Task: estimate the rSCAN result for cubic perovskite strontium hafnium oxide (at 6 GPa) (remark: doubtful).
Answer: reciprocal of the direction-averaged inverse hole effective mass 1.221 mₑ

Q: What does PBE+D3(BJ) give for VMoS2Se2 in P3m1 (+0.75% biaxial strain in the (0001) plane)?
A: The degree of spin polarisation around E_F is -43.92 %, the highest spin magnetic moment among all atomic sites is 0.722 μB, the E_strain is 1.304 meV per atom and the mean biaxial stress (tension positive) is 1.669 GPa.